Computed values

YPd2Al3 [P6/mmm, hexagonal] was studied in BLYP, where its formation energy per atom equals -0.89 eV per atom.
Cs2PbBrI3 [Immm, orthorhombic] was studied in DFT (PBEsol), where its average high-frequency dielectric constant equals 4.306 and its long-wavelength index of refraction (isotropic average) equals 2.075.
Within DFT (PBEsol), TaIrAuNi [I-4m2, tetragonal] is found to have a lowest q = 0 optical phonon frequency ν_opt (minus sign if imaginary) of 105.4 1/cm.
Within DFT-LDA, Nb3CrC4 [Pm-3m] is found to have a lowest q = 0 optical phonon frequency ν_opt (minus sign if imaginary) of 175.9 1/cm.